ωB97M-V/SMD//B3LYP-D4 with no outer waters gives the aqueous [Au(C2H3O2)2(H2O)2]⁺ ion (square planar, singlet, ligand bound by 2 carboxyl O; ligand, in any protonation state: acetate) an IAO charge on Au of 1.51 e, a mean intrinsic atomic orbital charge per acetate ligand of -0.42 e, an average H2O ligand charge (IAO) of 0.16 e and an IAO partial charge of the most positively charged hydrogen atom of 0.457 e.